Computed values

formula & space group & system & theory & result \\
\hline
Ni6As2P & P-6 & +2.25% biaxial strain in the (0001) plane, other dimensions held & DFT-PBEsol & average DOS within approximately ±0.2 eV of the Fermi level 0.696 states/eV per atom; strain energy per atom 13.92 meV atom⁻¹; average in-plane stress (tensile positive) 8.188 GPa \\
B1 Si2 Ti6 & P-62m & +1% biaxial strain in the (0001) plane & DFT-r2SCAN & average DOS within approximately ±0.2 eV of the Fermi level 0.567 states/eV per atom \\
Al1 Fe1 La2 O6 & P4/mmm & at 20 GPa & DFT-PBE & average DOS within approximately ±0.2 eV of the Fermi level 0.236 states/eV per atom; degree of spin polarisation around EF -58.80 % \\
C2 Ge1 Mn6 Zn1 & P4/mmm & +1% uniaxial strain along [001] & DFT-PBE & average DOS within approximately ±0.2 eV of the Fermi level 0.731 states/eV per atom; degree of spin polarisation around EF -38.68 %; highest spin magnetic moment among all atomic sites 1.601 μ_B \\